compound; space group; case; functional; result
Ti2WCo3AlGe2; Pm; -; HSE03; "density of states within about 0.2 eV of the Fermi level 0.338 states/eV per atom; spin polarisation near the Fermi level 4.75 %; largest spin moment on one atom 1.673 μB"
HfTaV2O6; R3, #146; keeping the TiTaV2O6 lattice; DFT (r2SCAN); "density of states within about 0.2 eV of the Fermi level 0.159 states/eV per atom; spin polarisation near the Fermi level -99.70 %; largest spin moment on one atom 2.384 μB"
PtAu; R-3m, #166; -; MS-B86bl; "density of states within about 0.2 eV of the Fermi level 0.610 states/eV per atom; mean Fermi velocity 6.418 10⁵ m/s"
YAgSn; P6_3mc, #186; (0001) plane strained biaxially by +1.2%; BLYP; density of states within about 0.2 eV of the Fermi level 0.167 states/eV per atom